DFT results

Q: What does r2SCAN meta-GGA give for triclinic Au2SbAsS4 [P1] (-3% biaxial strain in the (010) plane)?
A: The maximum first-shell S–neighbour separation r_max is 2.767 Å and the strain along the (010) plane normal is 2.688 %.

Q: What does r²SCAN+D3(BJ) give for triclinic TiTeSe2S2 [P-1] (+2.4% biaxial strain in the (100) plane)?
A: The maximum first-shell S–neighbour separation r_max is 2.650 Å and the strain along the (100) plane normal is -0.909 %.

Q: What does r2SCAN meta-GGA give for monoclinic Pb4SSe2Te [P2/m] (+1.6% biaxial strain in the (001) plane)?
A: The maximum first-shell S–neighbour separation r_max is 3.099 Å and the strain along the (001) plane normal is -1.663 %.

Task: estimate the r²SCAN+rVV10 result for orthorhombic PbZnS2 [Pmn2_1] (at 1 GPa).
Answer: maximum first-shell S–neighbour separation r_max 3.058 Å and (V − V0)/V0 -4.022 %

Q: What does r²SCAN+rVV10 give for alpha-germanium monosulfide (-0.8% uniaxial strain along [001])?
A: The maximum first-shell S–neighbour separation r_max is 2.438 Å and the mean ε_trans is 0.173 %.

Task: estimate the r2SCAN meta-GGA result for MgZn2S2Te [Imm2] (-2.4% uniaxial strain along [100]).
Answer: maximum first-shell S–neighbour separation r_max 2.453 Å and mean ε_trans 0.668 %

Task: estimate the HSE06+D3 result for SiSSe [Ima2].
Answer: maximum first-shell S–neighbour separation r_max 2.132 Å

Q: What does r2SCAN meta-GGA give for triclinic Ag2Al2Se2TeS [P1] (at 2 GPa)?
A: The maximum first-shell S–neighbour separation r_max is 2.530 Å and the (V − V0)/V0 is -3.914 %.